DFT results

1. perovskite superlattice with CaTiO3 and CaHfO3 layered parallel to the (111) plane, P21/c structure, 1/1 cation layers per period, no external stress, a ≤ b ≤ c in pseudocubic notation: PBEsol on r2SCAN+rVV10 geometries (remark: not checked against measurements) mean Born effective charge of Ca along a 2.39 e, mean Born effective charge of Ca along b 2.45 e, mean Born effective charge of Ca along c 2.45 e, mean Born effective charge of Hf along a 6.15 e, mean Born effective charge of Hf along b 6.17 e, mean Born effective charge of Hf along c 6.17 e